Computed values

rhombohedral Cs<sub>2</sub>KMo<sub>3</sub>F<sub>12</sub> [R-3m] / r2SCAN+U / F 2p orbital occupancy per atom 5.7 / occupied F 2p band centre relative to the VBM -4.56 eV
MgTiSiO5 [P1] / r2SCAN / volume 10.6 Å3/atom